Calculated properties

1. OH-terminated α-cristobalite SiO<sub>2</sub>(101) bearing 4.9 single Si–OH groups per square nanometer, O atom (in C3H9HfO3; bonded to C and Hf; accepting an H bond from O; one of 3 alike) of the adsorbed product of the step O-H* + Hf(OMe)4 → O-Hf(OMe)3* + MeOH, coverage 0.61 per nm²: r2SCAN on r2SCAN+rVV10 geometries (remark: the product may have lower forms) O Bader charge (ground state) -1.24 e, atoms-in-molecules (AIM) charge on O with the core vacancy present and its charge counted -0.71 e, adsorbate's uptake of Bader electrons in response to core ionisation (overstates the charge transfer) 0.15, highest minus lowest initial-state O 1s core-level shift (CLS) among like atoms 0.06 eV